Simulation summary

[PET-MAD-S 1.6 (machine-learned potential)] Au6In2Sn (C2/m): min. optical phonon freq. at Γ (imag. as negative) = -36.74 cm⁻¹
[rVV10] CFN (Imm2, No. 44): min. optical phonon freq. at Γ (imag. as negative) = 131.0 cm⁻¹
[LDA] GeHfO₃ (R3m, No. 160): min. optical phonon freq. at Γ (imag. as negative) = 164.8 cm⁻¹
[MACE-MPA-0 (machine-learned potential)] BaCdSr₂Te₄ (P2/m, No. 10): min. optical phonon freq. at Γ (imag. as negative) = -57.02 cm⁻¹